First-principles data

Within r2SCAN+rVV10, anatase TiO2 with 1 Zn for Ti and 2 Sb for Ti in 16 formula units (lowest arrangement found, stress-free, space group C2) (remark: not checked against measurements) is found to have a mean antimony–ligand distance of 1.964 Å, a smallest nearest-neighbor distance around Sb of 1.930 Å, an ECN of Sb of 6, a maximum displacement of antimony atoms from their ideal sites of 0.01 Å, a mean titanium–ligand distance of 1.947 Å and a smallest nearest-neighbor distance around Ti of 1.849 Å.